crystal; symmetry; system; functional; remark; result
ZrB2; P6/mmm; (10-10) surface, AlB2-type structure, 16.5 Å slab, with a stepped cut in a cell of 3.17 × 7.10 Å, for the B atom 2.41 Å below the outermost atom; r2SCAN meta-GGA; r2SCAN probably overstates the clean faces' magnetism; "Bader charge -0.82 e; shortest B-B distance 1.823 Å; atomic magnetic moment 0.00 μB"
(001)-oriented SiO2 surface; No. 136; 16.0 Å rutile-type slab, stepped cut, in-plane cell a = 5.92 Å, b = 5.92 Å, O at 1.39 Å depth below the outermost atom; r2SCAN meta-GGA; may depend on the slab's thickness; "Bader charge -1.60 e; shortest O-Si distance 1.606 Å"
(0001)-oriented IrAl3 surface; No. 194; Na3As-type structure, 15.5 Å slab, stepped surface, 8.53 × 8.53 Å cell at 60°, one of the two faces, Ir atom 1.14 Å below the topmost atom; r2SCAN meta-GGA; "r2SCAN probably overstates the clean faces' magnetism; may depend on the slab's thickness"; "Bader charge -4.78 e; shortest Ir-Al distance 2.516 Å"
(100)-oriented Ge surface; No. 227; uppermost Ge atom of the reconstructed surface, 8.03 × 8.03 Å in-plane cell, 19.9 Å slab cleaved across a 1.42 Å interlayer gap; r2SCAN meta-GGA; -; "Bader charge 0.10 e; shortest Ge-Ge distance 2.534 Å"
(111)-oriented HfN surface; No. 225; 15.7 Å thick slab, stepped cleavage, 3.20 × 5.54 Å surface cell, Hf atom 0.86 Å below the topmost atom; r2SCAN meta-GGA; r2SCAN probably overstates the clean faces' magnetism; "Bader charge 1.83 e; shortest Hf-N distance 2.044 Å"
(100)-oriented TaN surface; No. 225; 15.4 Å thick slab, stepped cleavage, 3.11 × 6.22 Å surface cell, N atom 2.00 Å below the topmost atom on one of the two surfaces; r2SCAN meta-GGA; "in r2SCAN the structure is unstable, or nearly so, even before it's strained; may depend on the slab's thickness; r2SCAN probably overstates the clean faces' magnetism; the clean faces are a reconstruction, which may need heat to form; the slab has begun to turn into another phase"; "Bader charge -1.65 e; shortest N-Ta distance 2 Å"
(111)-oriented ZnTe surface; No. 216; outermost Te atom on one side of a stepped slab, thickness 21.2 Å, in-plane cell 8.65 Å × 8.65 Å, cell angle 60°; r2SCAN meta-GGA; may depend on the slab's thickness; "Bader charge -0.47 e; shortest Te-Zn distance 2.582 Å"
(111)-oriented CoAl surface; No. 221; 16.3 Å thick slab, stepped cleavage, 3.99 × 6.91 Å surface cell, Al atom 0.57 Å below the topmost atom; r2SCAN meta-GGA; -; "Bader charge 1.46 e; shortest Al-Co distance 2.401 Å"